Compound	Symmetry	Case	Theory	Remark	Result
monoclinic ZrO2	P21/c	Tc on Zr's site, charge +1, spin 1, about C1 symmetry, nucleus: Zr with 7 O at 2.04 to 2.28 Å, 3.43 Å from the atom with the most spin	PBEsol on HSE06 geometries	not checked against measurements	⁹¹Zr quadrupole coupling constant CQ -23.3 MHz
hafnium zirconate (HfZrO₄)	#7	complex of a gallium substitutional on hafnium and a missing oxygen atom, polar orthorhombic phase, Hf and Zr in alternate (001) planes, charge 0, spin 1/2, on the O site with 2 Hf and 1 Zr at a mean 2.11 Å, about C1 symmetry, nucleus: Zr with 6 O at 2.01 to 2.19 Å, 3.98 Å from the atom with the most spin	PBEsol on HSE06 geometries	this charge is never the stable one	⁹¹Zr quadrupole coupling constant CQ -71.5 MHz; site spin magnetisation (Voronoi-cell integration) 0.072 electrons